{"formula": "Ni2GeSi", "sg": "P4/nmm", "case": "-3% biaxial strain in the (001) plane", "xc": "LDA", "remark": "doubtful", "average DOS within approximately ±0.2 eV of the Fermi level [states/eV per atom]": 0.292}
{"formula": "trigonal Hf2TaS2Se4", "sg": "P3m1, #156", "case": "-0.8% uniaxial strain along [0001]", "xc": "rev-vdW-DF2", "average DOS within approximately ±0.2 eV of the Fermi level [states/eV per atom]": 0.323, "E(ε) − E(0) [meV/atom]": 0.251, "uniaxial tensile stress (negative in compression) [GPa]": -0.361}